silicon (110), monolayer hydrogen-terminated (one H per top Si atom), after 0.8 H per nm² are replaced by chlorine, reaction H(surface) + HCl(g) → Cl(surface) + H2(g), 1.25 nm² surface cell
functional: RPBE//r²SCAN+rVV10
remark: r2SCAN+rVV10 missed its lab check on metals
average ΔE of reaction over the coverage range from zero to the present coverage: -0.56 eV

cleavage of the W–O bond by aqueous Cl⁻ in the WO2(OH)-OWO2OH cluster model of WO3, pathway with the entering group first bound to the metal, at 1 M etchant with 3 more explicit waters
functional: LC-ωPBE-D3(BJ)/SMD//B3LYP-D4
remark: this method missed its lab check; the change with temperature is unreliable; the metal has fewer neighbors than in many solids, so may react far more easily than its film; the metal may hold too few waters; ωB97M-V's barriers on metals are below measured ones; forms with a further bridge, which can be much lower, were left out
log₁₀(k_TST/s⁻¹) per bond (80 °C, [etchant] = 1 M): 6.6

a shorted capacitor of wurtzite Al0.75Sc0.25N (0001) between Zr-ended ZrB2(0001) electrodes, 8 cation planes thick, ordered alloy with zigzag chains of the rarer cation, AlB2-type ZrB2 strained to fit the film, abrupt single-domain model
functional: PBEsol with a finer k-mesh on r²SCAN+rVV10 geometries
remark: the same calculation in r2SCAN+rVV10 missed its lab check; carriers spilled into the film in r2SCAN+rVV10, so barriers and fields reflect a pinned band edge, not the interface; includes any change in the interface's bonding
change in electron barrier height on polarisation reversal (pointing away from the electrode minus towards it): -1.71 eV

hydroxylated m-ZrO2(-111) with 4.5 bridging OH/nm², reaction OH* + EtOH → OEt* + H2O (EtOH = ethanol), 1.33 nm² supercell
functional: rev-vdW-DF2//r²SCAN+rVV10
remark: not checked against measurements
reaction energy from the separated reactants to the adsorbed products: -1.28 eV
energy of the separated products relative to the separated reactants: -0.11 eV
by-product desorption energy: 1.18 eV

amorphous InGaZnO4 of low density (5.53 g/cm³), O atom (bonded to 2 In and 1 Ga; 2.93 Å from the defect) at an O vacancy holding one H (charge -1; as H on metal; the missing O was bonded to 2 In and 1 Zn; nearest metals Zn at 1.7 Å, In at 1.7 Å, In at 2.3 Å, Zn at 3.2 Å and In at 3.3 Å)
functional: LAK on r²SCAN geometries
remark: such values missed their lab check; a learned potential made the glass; metals trap two of the electrons, and in HSE06 such forms are almost never as stable as charge +1
C_Q (e²qQ/h) of ¹⁷O: 3.93 MHz

CH3CCHC* on Ru(10-11)
functional: RPBE//rev-vdW-DF2
remark: the same calculation in rev-vdW-DF2 missed its lab check
formation energy (reference species: CH4(g), H2(g)): 4.08 eV

GaAs (gallium(III) arsenide) in F-43m, ordered alloy formed by replacing 1 out of every 8 Ga atoms with Al, neutral Ga7AlAs8 supercell, space group F-43m, uniaxial tension along [111], all other stress components relaxed
functional: PBEsol
remark: not checked against measurements; earlier instabilities weren't tested
tensile σ_ideal (first true-stress peak): 13.0 GPa
ε_eng at peak tensile stress: 16.2 %
change in ideal tensile strength relative to the pure host: 0.8 %

gas-phase dissociative ionization e⁻ + Ge(CH2Ph)Cl3 → Ge(CH2Ph)Cl2 + Cl⁺ + 2 e⁻
functional: r²SCAN-D4//ωB97X-D3(BJ)
remark: not checked against measurements
thermodynamic energy threshold E_thr at 0 K: 16.89 eV

CH2-bridged OSG (SiCOH) with CH2 at 25% of the bridging sites (modeled as Si32C16O48H32), one triplet O2 molecule, at rest in the deepest energy well of a single cell, centered 2.69 Å from the closest atom of the undisturbed matrix, with a closest contact of 2.76 Å between O and H
functional: r²SCAN+rVV10
remark: the glass is a bond-switching model; the search can miss sites where the gas takes an electron or reacts
highest harmonic normal-mode frequency of the gas species with the glass network fixed: 1640 cm-1
guest harm. vib. freq. (2nd highest, glass fixed): 80 cm-1
3rd highest harmonic frequency from the guest-only partial Hessian: 70 cm-1
4th highest harmonic vibrational wavenumber of the guest in the rigid glass: 60 cm-1
5th highest harmonic vibrational wavenumber of the guest in the rigid glass: 40 cm-1
6th highest harmonic vibrational wavenumber of the guest in the rigid glass: 40 cm-1

Ga-As bond oxidation in an aqueous medium with HO2⁻ as the oxidant (GaAs represented by a Ga(OH)2(H2O)-AsH2 cluster), 1 M etchant, +3 explicit H2O, multi-step oxidation
functional: PBE0-D3(BJ)/SMD//B3LYP-D4
remark: this method missed its lab check; the change with temperature is unreliable; leaves out a competing branch in which the oxidant splits; B3LYP-D4 and ωB97M-V disagree, so the saddle may be misplaced; the metal has fewer neighbors than in many solids, so may react far more easily than its film; the metal may hold too few waters; ωB97M-V's barriers on metals are below measured ones
log₁₀(k_TST/s⁻¹) per bond (80 °C, [etchant] = 1 M): 1.1

a-Ga-Zn-O (cation ratio Ga:Zn = 1:1), O atom (bonded to 2 Ga and 1 Zn; 3.85 Å from the defect) at interstitial H (charge +1; as a hydroxyl; nearest metals Ga at 2.4 Å, Ga at 2.5 Å, Ga at 2.5 Å, Zn at 2.6 Å and Zn at 2.7 Å)
functional: HSE06 on r²SCAN geometries
remark: such values missed their lab check; a learned potential made the glass
C_Q (e²qQ/h) of ¹⁷O: 6.06 MHz

clean (110) surface of tungsten, reaction [C4H10O3P]* + Mo(CO)6 → [C4H10O3P]Mo(CO)5* + CO at a full inhibitor layer of butylphosphonic acid (bound by BuPO3H2 → PC4H10O3* + ½ H2; 5.4 per nm²), less one molecule per cell,, 10 Pa gas pressure, 1.48 nm² cell
functional: transition-state theory on optB88-vdW//r²SCAN+rVV10
remark: not checked against measurements; a higher saddle may lie on the way; from a constrained structure, not a true saddle; the reference layer relaxed to a lower form; with estimated vibrations
Arrhenius E_a of the reaction from the adsorbed state at 250 °C: 1.68 eV
base-10 logarithm of the unimolecular rate constant from the adsorbed state in s⁻¹ at 250 °C: -6.1
log10 of the probability of reaction per gas-surface collision at 250 °C: -18.3

a-SiO2 with a surface OH coverage of 4.1 per nm², reaction O-H* + HfCpCl3 → O-HfCl3* + CpH (HfCpCl3 = trichloro(cyclopentadienyl)hafnium) at a full inhibitor layer of acetic acid (bound by AcOH + OH* → C2H3O2* + H2O; 3.4 per nm²), 10 Pa gas pressure, 1.45 nm² cell
functional: transition-state theory on r²SCAN+rVV10
remark: not checked against measurements; one patch of a glass that a learned potential made; the slab has a lower form; with estimated vibrations
log10(r_net / s⁻¹) per site at 150 °C, competing reactions neglected: -19.9
log10(r_net / s⁻¹) per site at 250 °C, competing reactions neglected: -16.6
log10(r_net / s⁻¹) per site at 350 °C, competing reactions neglected: -14.3

HfI4 (hafnium(IV) iodide) in C2/c
functional: optB88-vdW//rev-vdW-DF2
remark: not checked against measurements; has imaginary modes
harmonic-phonon reaction enthalpy for formation from solid Hf and I2 gas (298 K, 1 bar): -1.276 eV/atom

reaction of [Hf(OH)2(H2O)6]²⁺ with C2H4O2 in water to give [Hf(C2H3O2)(OH)(H2O)4]²⁺ and 3 H2O, ligand, in any protonation state: acetate
functional: ωB97M-V/SMD//B3LYP-D4 with 12 explicit outer waters
remark: not checked against measurements, and ωB97M-V/SMD's mean absolute error on binding constants is 1.8 log units
log10 equilibrium constant (25 °C): 4.3
Δ_rG⦵(25 °C): -24.6 kJ mol⁻¹

Ag (elemental silver) in Fm-3m, freestanding 4.03 nm thick membrane with (111) surface orientation, made, 17 ML thick
functional: r2SCAN
relaxed interlayer distance between layers 1 and 2 from the top: 2.355 Å
relaxed interlayer distance between layers 2 and 3 from the top: 2.350 Å
relaxed interlayer distance between layers 3 and 4 from the top: 2.352 Å